DFT results

- orthorhombic CsZnAgS2 (Cmme, orthorhombic): HSE06 E_form -0.9 eV/atom
- monoclinic Ti10B3C3Si4 (P2/m, monoclinic): PET-MAD-S 1.6 (machine-learned potential) E_form -0.7 eV/atom